## a-In-Ga-O (cation ratio In:Ga = 1:5), Ga atom (bonded to 4 O at 1.79 to 1.88 Å), pristine, quenched model 6
r²SCAN with semicore states results
remark: such values missed their lab check; a learned potential made the glass
⁷¹Ga NMR quadrupolar coupling parameter C_Q: -16.5 MHz

## a-Ga2O3, Ga atom (bonded to 5 O; 3.03 Å from the defect) at interstitial H (charge +1; as a hydroxyl; nearest metals Ga at 2.4 Å, Ga at 2.5 Å, Ga at 2.8 Å, Ga at 3.0 Å and Ga at 3.1 Å)
HSE06 on r²SCAN geometries results
remark: such values missed their lab check; a learned potential made the glass; includes a lasting rearrangement of the glass
⁷¹Ga NMR quadrupolar coupling parameter C_Q: -19.1 MHz